monoclinic Ti3CoTe (titanium cobalt telluride) (space group P2_1/m) was studied in DFT (r2SCAN), where its partial DOS of Ti 3d states at EF per eV and Ti atom equals 0.79, its partial DOS of Co 3d states at EF per eV and Co atom equals 0.32, its partial DOS of Te 5s states at EF per eV and Te atom equals 0.009 and its partial DOS of Te 5p states at EF per eV and Te atom equals 0.068.
tetragonal Fe-Rh compound Fe2Rh3 (space group I4/mmm) was studied in DFT (r2SCAN), where its logarithmic volume derivative of the magnetic moment equals 0.27 and its modulus of hydrostatic compression equals 218 GPa.
monoclinic C14H8S4 (space group Cc) was studied in r2SCAN+rVV10 shifted to the HSE06 gap, where its n∞ equals 2.02, its electronic dielectric constant equals 4.09, its 589 nm refractive index equals 2.14, its Δn (long-wavelength limit) equals 0.644, its double refraction for 589 nm light equals 0.797 and its Abbe number equals 9.4.
Within DFT (r2SCAN), orthorhombic Nb6GaC4 (niobium gallium carbide) (space group Cmcm) is found to have a mean interband ε″ (800–2500 nm) of 46.
Within r2SCAN+rVV10, C14H20N2O2S (space group P21) is found to have a formation enthalpy of -0.2 eV/atom.
Within r2SCAN+U shifted to the HSE06 gap, Y2MgMnO6 (space group C2/m) is found to have a n∞ of 2.13, an electronic dielectric constant of 4.53, a 589 nm refractive index of 2.19, a Δn (long-wavelength limit) of 0.037, a double refraction for 589 nm light of 0.038 and an Abbe number of 25.
cubic K2NaCo(NO2)6 (space group Fm-3) was studied in r2SCAN+U, where its bulk modulus B0 equals 31 GPa.
Within DFT (r2SCAN), ZrPdGa (space group P63/mmc) is found to have a per-atom electron population of the occupied Zr(4d) states of 3.0, an occupied Zr 4d band centre relative to EF of -2.31 eV, a per-atom electron population of the occupied Pd(4d) states of 9.2, an occupied Pd 4d band centre relative to EF of -3.71 eV, a per-atom electron population of the occupied Ga(4s) states of 1.2 and an occupied Ga 4s band centre relative to EF of -6.86 eV.
Within DFT (r2SCAN), rhombohedral K2La2IrO7 (potassium lanthanum iridium oxide) (space group R-3c) is found to have an in-plane (ab) hole effective mass of 6.0 m_0.
NiGeAsO6 (space group P-31c) was studied in r2SCAN+U, where its elastic constant C11 equals 367 GPa, its elastic constant C12 equals 159 GPa, its elastic constant C13 equals 93.5 GPa, its elastic constant C33 equals 226 GPa, its elastic constant C44 equals 49.6 GPa and its elastic constant C15 equals -18.6 GPa.
Within DFT (r2SCAN), BaScO(AsO4) (space group C2/c) is found to have a Ba-site Vzz of 14.1 ×10²¹ V/m², a barium electric field gradient (EFG) asymmetry parameter of 0.98, an absolute value of eQV_zz/h at the barium nucleus of 80.6 MHz, a Ba NQR frequency ν_NQR (highest line) of 46.3 MHz, a Sc-site Vzz of -13.5 ×10²¹ V/m² and a scandium electric field gradient (EFG) asymmetry parameter of 0.30.
orthorhombic GeS (space group Imm2) was studied in r2SCAN+rVV10, where its absolute value of eQV_zz/h at the sulfur nucleus equals 11.0 MHz and its S NQR frequency ν_NQR (highest line) equals 5.52 MHz.
hexagonal Hf4GePN2 (space group P-6m2) was studied in DFT (r2SCAN), where its Re(ε) at 633 nm equals -0.90 and its imaginary part of the dielectric function at 633 nm equals 22.
Within DFT (r2SCAN), Cr2Fe3Ge2 (space group R3m) is found to have a mean atomic volume of 13 Å^3/atom.
Within DFT (r2SCAN), trigonal Sr-Y-Pd-Ga compound SrYPd2Ga2 (space group P-3m1) is found to have a partial DOS of Sr 4d states at EF per eV and Sr atom of 0.38, a partial DOS of Y 4d states at EF per eV and Y atom of 0.61, a partial DOS of Pd 4d states at EF per eV and Pd atom of 0.21, a partial DOS of Ga 4s states at EF per eV and Ga atom of 0.030 and a partial DOS of Ga 4p states at EF per eV and Ga atom of 0.91.
triclinic Rb2SnSe2S (space group P-1) was studied in r2SCAN+rVV10, where its me* (19° from [01−1]) equals 0.37 m_0, its me* (24° from [1−1−1]) equals 0.46 m_0 and its me* (10° from [101]) equals 0.56 m_0.
Within DFT (r2SCAN), V14WRu (space group Cmmm) is found to have a formation enthalpy of -0.1 eV/atom.
Within r2SCAN+rVV10, La4AsPTe2 (space group P2/m) is found to have an elastic constant C44 of 55.1 GPa, an elastic constant C55 of 54.7 GPa, an elastic constant C66 of 40.0 GPa, an elastic constant C15 of -22.7 GPa, an elastic constant C25 of 22.9 GPa and an elastic constant C35 of 0.0 GPa.
Within DFT (r2SCAN), Ba2NiTe2F2 (space group P-4m2) is found to have a Ba-site Vzz of 2.95 ×10²¹ V/m², a barium electric field gradient (EFG) asymmetry parameter of 0.68, an absolute value of eQV_zz/h at the barium nucleus of 16.8 MHz, a Ba NQR frequency ν_NQR (highest line) of 9.02 MHz, a Ni-site Vzz of -4.44 ×10²¹ V/m² and a nickel electric field gradient (EFG) asymmetry parameter of 0.00.
Within DFT (r2SCAN), tetragonal ordered AgI0.25Br0.25Cl0.5 (space group I-4) is found to have a non-SOC r2SCAN band gap of 1.61 eV.
hexagonal Ba3InRuIrO9 (space group P6_3mc) was studied in DFT (r2SCAN), where its mean atomic volume equals 14 Å^3/atom.
Ta3VMo2 (space group P4/mmm) was studied in DFT (r2SCAN), where its CIELAB lightness L* equals 77, its a* equals 1, its CIELAB yellow-blue coordinate b* equals 1 and its chroma in the CIE L*a*b* colour space equals 2.
Within r2SCAN shifted to the HSE06 gap, orthorhombic Fr-Rb-Au compound FrRbAu2 (space group Amm2) is found to have a calculated blueshift of the absorption onset from the bandgap of 0.10 eV, a photon energy hν at the 10 per micron onset of direct absorption of 1.03 eV, a direct absorption coefficient at 589 nm of 27 per μm and an ideal PCE at 0.5 μm absorber thickness (direct transitions only) of 0.4 %.
The 193Ir Mössbauer resonance in tetragonal Pu-Ir compound Pu5Ir3 (space group I4/mcm) was studied in DFT (r2SCAN), where its average isomer shift relative to Ir metal equals 2.41 mm/s.